First-principles data

Crystal  Symmetry  Functional  Theoretical E_g [eV]
Ga3Mo4S24V8  P1, triclinic  HSE06 hybrid DFT  1.16